[r2SCAN] nickel monosilicide (NiSi) [#62], Br bound to the Ni vacancy, Br with 5 Ni and 3 Si neighbors, one Si leaving its site to form the antisite Si_Ni: minimum Br-Ni distance = 2.32 Å, minimum Br-Si distance = 2.76 Å, d(Br–V_Si) with the vacancy at the nearest ideal Si site = 0.21 Å
[HSE06] anatase titania [#141], Y-on-Ti substitution (Y(Ti)), net spin moment: 2 μB for charge +1, 1 μB for charge 0 (remark: the same atoms are lower as another defect; the host also self-traps holes; from an extrapolated curve; such barriers missed their lab check, and real ones can be far lower): classical hole capture barrier at charge 0 from the configuration coordinate diagram = 0.04 eV, hole capture barrier from Marcus theory (initial charge state 0) = 0.05 eV
[r²SCAN+rVV10] HfAl2O5 with an amorphous structure, reaction Hf-O + H2 → Hf-H + H-O of one molecule with one Hf-O bond, 2.09 Å reactive Hf–O bond, one picked for a low TS, attacked Hf: 6 O neighbours, leaving-group O: 2 Al and 1 Hf neighbours at 99° and 111° to the bond, product state (remark: a learned potential made the glass; other bonds change too; the attacked bond doesn't fully break): distance of the departing oxygen atom from the attacked hafnium atom = 2.32 Å, Hf–H distance (attacked atom to the molecule's attacking atom) = 2.10 Å, interatomic distance between the reacting molecule's attacking H and the migrating H = 1.92 Å, internuclear distance r from the migrating H to the leaving-group O = 0.97 Å
[r²SCAN with semicore states] amorphous In-Ga oxide (In:Ga = 1:2), 108 O atoms, defect-free, quenched sample 6 (remark: such values missed their lab check; a learned potential made the glass): ¹⁷O C_Q magnitude averaged over all sites = 4.66 MHz, mean absolute ¹⁷O C_Q of the 84 OM3 sites (M = metal) = 5.13 MHz, mean absolute ¹⁷O C_Q of the 22 OM4 sites (M = metal) = 2.77 MHz
[PBEsol + harmonic transition-state theory on rescaled r²SCAN geometries and vibrations] IrO2 [P42/mnm], P migration by the interstitial mechanism, in the fastest direction, along [001], under 1 bar each of PH3 and H2, as if the solution stayed dilute and no compound formed (remark: not checked against measurements; one saddle of the network is mostly a move of host atoms, with an assumed prefactor; reaching this path from the most stable site may cost more): log₁₀[Φ/(atoms m⁻¹ s⁻¹)] at 100 °C = -28.4, log₁₀[Φ/(atoms m⁻¹ s⁻¹)] at 400 °C = -5.6, log₁₀[Φ/(atoms m⁻¹ s⁻¹)] at 800 °C = 5.1
[r²SCAN+rVV10] Y2Si2O7 with an amorphous structure, reaction Si-O + NH3 → Si-NH2 + H-O of one molecule with one Si-O bond, single site picked for low TS energy, d(Si–O) = 1.61 Å, attacked Si coordination 4 O, leaving O coordination 1 Si + 2 Y, angles to the bond at that O = 88°, 141° (remark: not checked against measurements; a learned potential made the glass; other bonds change too; the search is unsure in glasses with a metal): energy of the molecular precursor state relative to the gas-phase molecule plus the empty glass = -0.82 eV
[r²SCAN ΔSCF on r²SCAN+rVV10 geometries] OH-terminated m-ZrO2(-111) (4.5 bridging OH nm⁻²), Cl atom (bonded to Zr of the surface; accepting an H bond from O) of intact adsorbed Si(nPr)Cl3, surface concentration Γ = 0.75 nm⁻² (remark: not checked against measurements; partly dissociated, with a bond stretched by over 18%; at best metastable, as a reacted form is lower; a bond of the surface opens): Cl 2p3/2 core-level shift with respect to Cl bonded to Si in free Si(nPr)Cl3 = -2.98 eV, initial-state part of the Cl 2p3/2 shift (relative to Cl bonded to Si in gaseous Si(nPr)Cl3) = -1.25 eV, final-state (screening) part of the Cl 2p3/2 shift (relative to Cl bonded to Si in gaseous Si(nPr)Cl3) = -1.73 eV
[PBEsol on HSE06 geometries] wurtzite GaN [P63mc], Fe on Ga's site next to Li on Ga's site, charge -1, spin 3, about Cs symmetry, nucleus: Ga with 4 N at 1.90 to 1.98 Å, 3.15 Å from the atom with the most spin, mean of 2 alike (remark: a state with opposed spins is lower; not HSE06's ground state; not a gapped ground state in this method; the isotropic part lacks core polarization): ⁶⁹Ga isotropic hyperfine coupling = 17.4 MHz, Ga-69 dipolar hyperfine constant A_dip (A∥ = A_iso + 2A_dip) = 1.52 MHz
[HSE06 on r²SCAN geometries] non-crystalline In–Ga–Zn oxide with [In]:[Ga]:[Zn] = 3:1:1, O atom (bonded to 3 In and 1 Ga; 2.68 Å from the defect) at an O vacancy holding two H (charge 0; as two H on metals; the missing O was bonded to 4 In; nearest metals In at 2.1 Å, In at 2.2 Å, In at 2.4 Å, In at 2.6 Å and In at 3.8 Å) (remark: such values missed their lab check; a learned potential made the glass; the structure isn't a minimum in HSE06): oxygen-17 quadrupolar coupling C_Q = -3.43 MHz
[r2SCAN] non-crystalline In–Ga–Zn oxide with [In]:[Ga]:[Zn] = 2:1:3, Zn atom (bonded to 3 O; 3.43 Å from the defect) at an O vacancy holding one H (charge +1; as H on metal; the missing O was bonded to 1 Ga and 2 Zn; nearest metals Ga at 1.8 Å, Zn at 1.9 Å, Zn at 2.1 Å, Zn at 2.9 Å and Ga at 3.3 Å) (remark: such values missed their lab check; a learned potential made the glass): C_Q (e²qQ/h) of ⁶⁷Zn = 51.1 MHz, η (EFG) = 0.09
[optB86b-vdW on r²SCAN geometries] dinickel silicide (Ni2Si) [#62], In interstitial (In(i)) (remark: not checked against measurements; it pushes an atom of Si off its site): heat of solution of In from bulk indium = 4.84 eV
[PBE0-D3(BJ)//ωB97X-D3(BJ)] reactant complex of the gas-phase ligand exchange Ti(CH3)CpCl2 + Al(CH3)3 → Ti(CH3)2CpCl + Al(CH3)2Cl, S = 0 (remark: not checked against measurements): enthalpy change from the free reactants at 298 K = -43.2 kJ mol⁻¹
[r²SCAN ΔSCF] dicopper oxide (Cu2O) [#224], Na-on-Cu substitution adjacent to a Mg-on-Cu substitution (Na(Cu)–Mg(Cu)), charge +1, atom: Na with 4 O at 2.23 to 2.32 Å and 5 Cu at 2.57 to 2.85 Å, part of the defect (remark: such values missed their lab check, which had only other elements): ΔEB(Na 1s) relative to Na_Cu (q = 0) = 0.61 eV, Na 1s BE shift due to initial-state effects, relative to the Na-on-Cu defect at q = 0 = 0.64 eV, final-state relaxation contribution to the Na 1s BE shift (reference: Na on the Cu sublattice at charge 0) = -0.03 eV
[r2SCAN] AuAl2 [Fm-3m], interstitial Br, under 1 bar of Br2, if no compound forms (remark: not checked against measurements; the lowest interstitial has a host atom off its site, which may take a high barrier to reach; in the undisturbed crystal it would dissolve less, bind to vacancies much more strongly and perhaps move faster): log10 of the bromine solubility (atoms per host atom) at 100 °C = -44.2, log10 of the bromine solubility (atoms per host atom) at 400 °C = -26.2, log10 of the bromine solubility (atoms per host atom) at 800 °C = -17.8
[r²SCAN+rVV10] hydroxylated α-Al2O3(1-102), with 4.1 terminal OH and 4.1 bridging OH per nm², band of the bend of OH bonded to Al (4 modes per cell) at the reacting site before the step O-H* + HfCl4 → O-HfCl3* + HCl, 1.2 nm² cell (remark: not checked against measurements): out-of-plane IR intensity per cell = 75 km/mol
[r²SCAN with semicore states] non-crystalline In–Ga–Zn oxide with [In]:[Ga]:[Zn] = 1:2:1, O atom (bonded to 1 In, 1 Ga and 1 Zn at 1.81 to 2.10 Å), defect-free, melt-quenched sample 8 (remark: such values missed their lab check; a learned potential made the glass; the sign means little, as η is near 1): oxygen-17 quadrupolar coupling C_Q = 3.25 MHz
[r2SCAN] zinc-blende InP [F-43m], Rh on In's site, in its lowest form at each charge: lowest principal elastic dipole moment at charge +1 and EF = Ev (positive sign: defect expands the lattice) = -8.8 eV, intermediate principal component of the defect elastic dipole in charge state +1, Fermi energy at the valence-band maximum, positive for a defect that expands the host = -8.2 eV, most positive principal value of the elastic dipole tensor for charge state +1, Fermi level pinned at the VBM (positive for an expansive defect) = -3.0 eV
[r2SCAN] 4H-carborundum, vanadium-on-Si substitution adjacent to a F-on-C substitution, 4H polytype, charge +3, Cs symmetry, atom: the defect's F, with 3 Si as neighbours: single-atom spring constant k_max along the stiffest direction with all other atoms clamped = 6.67 eV/Å², on-site IFC (intermediate axis, other atoms fixed) = 3.74 eV/Å², on-site force constant along the softest direction (all other atoms fixed) = 2.87 eV/Å²
[r²SCAN-D4//ωB97X-D3(BJ)] reactant complex of the gas-phase reaction MoO2(acac)2 + cyclo[NHSiH2NHSiH2] → MoO2(cyclo[NSiH2NHSiH2])(acac) + Hacac, singlet; second reactant: a molecular model of a silazane ring of two Si; surface modeled: silicon nitride; Hacac: acetylacetone (enol), acac: acetylacetonate (remark: not checked against measurements; a structure keeps a stray imaginary mode): enthalpy change from the free reactants at 298 K = -32.8 kJ mol⁻¹
[ωB97M-V//ωB97X-D3(BJ)] the gas-phase dissociative ionization e⁻ + NiMe2(tmeda) → NiMe(tmeda)⁺ + CH3 + 2 e⁻, tmeda: tetramethylethylenediamine (remark: not checked against measurements): Eth (thermochemical, 0 K) = 7.26 eV
[PW6B95-D3(BJ)//ωB97X-D3(BJ) (ωB97X-V for some structures)] gas-phase reaction MoO2Br2 + Si(NH2)4 → MoO2(NH2)Br + SiBr(NH2)3, second reactant: a molecular model of an amino group; surface modeled: silicon nitride (remark: not checked against measurements; the saddle lies below the separated products; another of the model's groups binds in the highest saddle, which may lie too low; a lower saddle may exist): enthalpy of the singlet transition state relative to the separated reactants at 298 K = -11.6 kJ mol⁻¹
[rev-vdW-DF2] aluminum acetylacetonate species Al(acac)(CH3) on Ru(10-11), acac: acetylacetonate: q_Bader(ads) = -0.08 e, ΔΦ (after minus before adsorption) at one adsorbate per 0.93 nm² = -0.80 eV, highest harmonic wavenumber of the adsorbate = 3065 cm-1
[HSE06 on r²SCAN geometries] amorphous ternary oxide containing gallium and zinc in a mole ratio of 5 to 1, O atom (bonded to 3 Ga; 2.82 Å from the defect) at an O vacancy holding one H (charge -1; as H on metal; the missing O was bonded to 3 Ga; nearest metals Ga at 1.6 Å, Ga at 1.7 Å, Ga at 2.1 Å, Ga at 3.2 Å and Ga at 3.6 Å) (remark: such values missed their lab check; a learned potential made the glass; metals trap two of the electrons): oxygen-17 quadrupolar coupling C_Q = 6.30 MHz
[ωB97M-V//ωB97X-D3(BJ)] SiHCl3 + SiH4 → SiH2Cl2 + SiH3Cl (gas-phase ligand exchange): Eckart transmission coefficient for the highest-energy transition state at 100 °C = 1.1, Eckart transmission coefficient for the highest-energy transition state at 200 °C = 1, Eckart transmission coefficient for the highest-energy transition state at 300 °C = 1, Eckart transmission coefficient for the highest-energy transition state at 400 °C = 1
[RPBE on rescaled r²SCAN geometries] Al3Ir [#194], freestanding [0001]-oriented nanowire, 0.45 nm in diameter,, 8 atoms per unit cell, composition Al6Ir2, T = 300 K, transport along the wire axis (remark: not checked against measurements; partly reconstructed from the ideal cut; run without spin, though it may be magnetic): ballistic conductance = 2.26 G₀, ballistic conductance per unit cross-sectional area = 1.08 ×10¹⁵ S/m², ballistic conductance per unit area relative to bulk = 2.88, electrical conductivity normalized to the bulk value for the same constant relaxation time = 3.48
[r2SCAN] zinc-blende SiGe, F interstitial adjacent to a P-on-Si substitution (F(i)–P(Si)), an ordered alloy, charge 0, Cs symmetry, local vibrational mode: the 5th highest of 7, in a phonon gap: KE(defect F)/KE(mode) = 0.46, squared amplitude of the normalized mass-weighted eigenvector on a Si atom 1.83 Å from the defect F = 0.23, modal KE fraction (nearby Ge, higher value of 2) = 0.09, squared amplitude of the normalized mass-weighted eigenvector on a Ge atom 2.46 Å from the defect P = 0.04, KE(defect P)/KE(mode) = 0.02, normalised kinetic energy distribution (KED) weight of the Ge atom contributing less to the mode out of 2 nearby = 0.02
[r²SCAN+rVV10] polar o-phase (Pca21) HfO2 (001) film with 6 layers of metal ions and vacuum on both sides, bulk P ∥ c, 2 HCl/face taken up in a 26 Å² cell, P+ and P− faces as cut (remark: not checked against measurements; the film left that phase as it relaxed, and what it became depends on the search): Δd_2,3/d_bulk (cation layers counted from the positive-polarization face) = 7.0 %, Δd_3,4/d_bulk (cation layers counted from the positive-polarization face) = -7.6 %, Δd_4,5/d_bulk (cation layers counted from the positive-polarization face) = 7.0 %
[RPBE ΔSCF on r²SCAN+rVV10 geometries] adsorbate-free Co (0001) facet, surface Co atom (bonded to 9 Co, and to Cl of the adsorbate; 0.1 Å above the adsorbate-free surface's top heavy atom; one of 4 alike) beside intact adsorbed WCl5, surface concentration Γ = 1.19 nm⁻² (remark: its lab check passed, but had no case like this; about the mean of a spin-split line): Co 2p3/2 binding energy shift relative to the substrate peak = -0.24 eV
[RPBE + harmonic transition-state theory on rescaled r²SCAN geometries and vibrations] ZrSi2 [Cmcm], He migration by the interstitial mechanism, in the fastest direction, along [001] (remark: not checked against measurements; most of the impurity would be trapped at vacancies, so a measured diffusivity would be lower; reaching this path from the most stable site may cost more): log10 of the diffusion coefficient in m²/s at 100 °C = -22.7, log10 of the diffusion coefficient in m²/s at 400 °C = -15.3, log10 of the diffusion coefficient in m²/s at 800 °C = -11.7, Arrhenius activation energy Ea of diffusion at 400 °C = 1.25 eV, base-10 logarithm of the Arrhenius prefactor for diffusion in m²/s at 400 °C = -6.0
[ωB97X-D3(BJ)] the reactant complex of the gas-phase reaction Mo(cyclo[CH2CHCHCHCHCHCH])(CO)2 + Si(OH)(CH3)(OSiH3)2 → MoH(cyclo[CH2CHCHCHCHCHCH])(OSi(CH3)(OSiH3)2)(CO)2, singlet; second reactant: a molecular model of a silanol beside a methyl; surface modeled: a low-k organosilicate: entropy change from the isolated reactants at 298 K and 1 bar = -231.9 J/(mol K), Mo···Si separation in the additional bonding contact between the reactants = 2.55 Å, Mayer bond index of the additional Mo–Si bond joining the two reactants = 0.65, Mo···H separation in the additional bonding contact between the reactants = 1.75 Å, Mayer bond index of the additional Mo–H bond joining the two reactants = 0.50, net charge of the first reactant fragment from Hirshfeld population analysis = 0.24 e
[LC-ωPBE-D3(BJ)/SMD//B3LYP-D4 with no outer waters and a literature proton hydration energy] acid–base equilibrium [Co(C2H7NO)(H2O)4]³⁺ ⇌ H⁺ + [Co(C2H6NO)(H2O)4]²⁺ in aqueous medium, ligand, in any protonation state: ethanolamine (remark: the same calculation in ωB97M-V/SMD missed its lab check; the method's mean absolute error on like measurements is 4.1 log units): dissociation constant (pKa, 25 °C) = -3.6
[r²SCAN+rVV10] a-InGaZnO4 terminated by OH at an areal density of 6.9 nm⁻², band of the Ti-Cl stretch of Cl bonded to Ti (mixed with the Ti-Cl stretch of Cl bonded to Ga and Ti; Zn-O stretch of OH bonded to two Zn; the lower in wavenumber of 2 such; one mode per cell) at the reacting site after the step O-H* + TiCl4 → O-TiCl3* + HCl, simulation cell of 1.2 nm² (remark: one small patch, and a learned potential made the glass; the product may have lower forms; less sure, as it couples to atoms that were held): portion of the band attributable to the stated motion = 42 %